We ran DFT-HSE06 on a two-dimensional crystal of ordered SnTe1.25S0.25Se0.5 (remark: doubtful: this k-mesh is coarse for a metal) and found that its workfunction is 5.22 eV.